First-principles data

monoclinic magnesium wolframate, biaxially strained by +0.5% in the (001) plane
functional: r2SCAN+rVV10
remark: doubtful
reciprocal of the direction-averaged inverse hole effective mass: 2.487 mₑ

tetragonal Y₂AuPd₃ (space group P4mm), uniaxially strained by +1.5% along [100], zero transverse strain
functional: HSE06 hybrid DFT
E(ε) − E(0): 1.753 meV per atom
longitudinal stress in uniaxial tension (+) or compression (−): 1.861 GPa

hexagonal Sb2Te (space group P-3m1), -3% uniaxial strain along [11-20]
functional: r2SCAN meta-GGA
near-Fermi-level density of states (DOS, window half-width ≈ 0.2 eV): 0.080 states/eV per atom

trigonal Hg₄Zn₂Se₅Te (space group P3m1)
functional: r2SCAN meta-GGA
ρ_calc: 7.125 g/cc
average distance from each atom to its closest neighbor: 2.607 angstrom
lattice parameter a: 4.283 angstrom
average Hg-site bond length (4 nearest neighbors): 2.684 angstrom